First-principles data

ordered Zn₀.₇₅Hg₀.₂₅Se in Fmm2, orthorhombic, Amm2 ordering by SevenNet-0 (machine-learned potential) → bulk modulus B 52 GPa
NbP₂ in P6/mmm, hexagonal by DFT-PBEsol → bulk modulus B 156 GPa
AlV₅ in C2/m, monoclinic by PET-OMat-S (machine-learned potential) → bulk modulus B 158 GPa
Cr₃CuTa₂ in R3̄m, rhombohedral by PET-OMat-S (machine-learned potential) → bulk modulus B 215 GPa